- YTaAl (space group P4/nmm), (100) slab, 8.1 Å film: HSE06 calculated band gap 0.00 eV
- WNiAl (space group Cmmm), (010) slab, 14.7 Å film: HSE06 calculated band gap 0.00 eV
- Cs₂BaCd₂S₄ (space group C2/m): B1WC calculated band gap 2.82 eV
- CuGa2PSeS (space group C2221): PBEsol calculated band gap 0.32 eV
- rock-salt ZnO (space group Fm-3m), (110) surface, 9.1 Å film: HSE03 calculated band gap 1.30 eV; vs lab value: bulk ZnO (phase not stated): band gap 3.2 eV (near room temperature)
- Ba3NbSn2O9 (space group P-3m1): WC calculated band gap 0.00 eV
- Hf₆C₅O (space group C2/m): HSE06 calculated band gap 0.00 eV
- HgAlGaSe₂ (space group C2/m): PBEsol calculated band gap 1.14 eV
- ordered Cd₀.₅Hg₀.₅S₀.₂₅Te₀.₇₅ (space group Cm), (010) slab, 6.7 Å film: HISS calculated band gap 2.02 eV
- MnCr₂O₈ (space group P3̄), free-standing 2D crystal, 1 layer: HSE06 calculated band gap 3.01 eV
- SrCa₂Zn₂, (100)-oriented film, about 9 Å thick (on the ordered crystal's own axes), with Ba for the outermost Ca: optB88-vdW calculated band gap 0.00 eV
- FeCo3Ge (space group Cmcm): r2SCAN+rVV10 calculated band gap 0.00 eV